Computed values

We ran GFN1-xTB (tight binding) on AlB5P6 [Cm] (+1.6% uniaxial strain along [100]) and found that its m_h* (harmonic average over directions) is 0.222 m0, its E(ε) − E(0) is 2.460 meV atom⁻¹ and its uniaxial normal stress (compression negative) is 3.644 GPa. We ran PBE0@PBE on ordered W0.75Mo0.25O3 [P4] (uniaxial ε_[001] = +2%, ε_⊥ = 0) and found that its theoretical minimum direct energy gap is 2.937 eV. We ran PBEsol on SrCaAsI [Pmm2] (+0.5% biaxial strain in the (001) plane) and found that its m_e* is 0.27 m0. When ordered Rb0.4K0.6Cl [C2/m] (biaxially strained by +2% in the (001) plane) is calculated with PBEsol, the unit-cell edge length a is 16.41 angstrom, the unit-cell parameter b is 5.450 angstrom, the lattice parameter c is 6.486 angstrom, the D_calc is 2.771 g/cm³, the avg. NN distance r_NN is 3.230 angstrom and the min. Rb–1NN distance is 3.227 angstrom. We ran PBEsol on Au2PbHfO4 [P-3m1] and found that its D_calc is 10.83 g/cm³, its avg. NN distance r_NN is 2.055 angstrom, its unit-cell edge length a is 3.512 angstrom, its lattice parameter c is 12.11 angstrom and its average distance from the Au site to its 2 nearest neighbors is 1.995 angstrom. When ordered Zr0.2Ti0.4Hf0.4N [R3m] (fixed ZrTi2Nb2N5 cell) is calculated with r2SCAN, the near-Fermi-level density of states (DOS, window half-width ≈ 0.2 eV) is 0.332 states/eV per atom. When MgZn2Se3 [P3m1] is calculated with PBEsol, the m_h* (harmonic average over directions) is 0.282 m0, the Voigt–Reuss–Hill shear modulus is 22.28 GPa, the Hill Young's modulus E_H is 59.27 GPa, the elastic stiffness constant C11 is 94.53 GPa and the elastic stiffness constant C12 is 42.13 GPa. We ran PBE on Cs6OBr4 [R-3c] (-1.6% biaxial strain in the (0001) plane) and found that its E(ε) − E(0) is 1.417 meV atom⁻¹ and its average in-plane normal stress (+ tensile, − compressive) is -0.309 GPa.